1. gas-phase dissociative ionization e⁻ + AlH2(iBu) → AlH(iBu)⁺ + H + 2 e⁻: CCSD(T)//ωB97X-D3(BJ) (remark: not checked against measurements) thermochemical threshold energy at 0 K 9.77 eV
2. amorphous SiO2 with 4.1 OH per nm², tetrakis(tert-butoxo)hafnium adsorbed on a full inhibitor layer of butylphosphonic acid (bound by BuPO3H2 + OH* → PC4H10O3* + H2O; 3.4 per nm²), 1.45 nm² cell: transition-state theory on HSE06-D3(BJ)//r²SCAN+rVV10 (remark: not checked against measurements; crowded by its periodic images; one patch of a glass that a learned potential made; the slab has a lower form; with estimated vibrations) Arrhenius activation energy of molecular desorption (250 °C) 0.87 eV, log10 of the rate constant of molecular desorption in s⁻¹ (150 °C) 10.4, log10 of the rate constant of molecular desorption in s⁻¹ (250 °C) 12.4
3. RuAl in Pm-3m, No. 221, randomly located nitrogen interstitial defects (N_i), 6.1 per 100 lattice sites: PBEsol density 7.91 g/cm³, volume change from the perfect crystal with as many sites (uncertain by 0.5 points or more) 3.3 %
4. a-Si3N4 with coverages of 4.3 nm⁻² for F and 4.3 nm⁻² for NH, etch step (*N)2SiF2 + FNO(g) → (*N)SiF3 + *N(NO) (FNO breaking the Si-N back bond; once the site has reacted with 1 HF), at the Si that starts bonded to F at 1.58, F at 1.58, N at 1.72 and N at 1.74 Å, whose 1.72 Å bond breaks, 1.16 nm² cell: HSE06-D3(BJ)//r²SCAN+rVV10 (remark: not checked against measurements; one patch of a glass that a learned potential made; one site of one small amorphous model; the surface is metastable, as it has a lower form) adsorption energy before reaction (negative if bound) -0.36 eV, reaction energy (from the separated reactants to the product, at the best site found) -1.61 eV